Computed values

Compound; Case; Functional; no. of H-bonds accepted from outer H₂O
[WO2(C3H4O3)(OH)(H2O)]⁻(aq); "octahedral, singlet, ligand bound by 1 alcohol O and 1 carboxyl O; ligand, in any protonation state: L-lactate"; B3LYP-D4/C-PCM with 12 explicit outer waters; 7